Simulation summary

Task: estimate the vdW-DF2 result for Zn₂CdMgSe₄ in No. 121.
Answer: formation enthalpy -0.9 eV/atom

Task: estimate the mBEEF result for PtPbO₄ in No. 65.
Answer: formation enthalpy -0.8 eV/atom

Task: estimate the MACE-MPA-0 (machine-learned potential) result for SrNiSn2Ge in I4mm.
Answer: formation enthalpy -0.4 eV/atom

Q: What does DFT (r2SCAN) give for ZrLa₂N₃ in No. 164?
A: The formation enthalpy is -1.6 eV/atom.

Task: estimate the DFT (r2SCAN) result for Ga₂PtV in No. 123.
Answer: formation enthalpy -0.4 eV/atom

Q: What does SCAN+rVV10 give for YScO3 in Imma?
A: The formation enthalpy is -3.9 eV/atom.

Task: estimate the WC result for Nb4CN in I-4m2 (remark: doubtful: it includes the strain energy of another functional's geometry).
Answer: formation enthalpy -0.8 eV/atom

Task: estimate the SevenNet-l3i5 (machine-learned potential) result for PbSnC₂Si₈ in No. 1.
Answer: formation enthalpy 0.3 eV/atom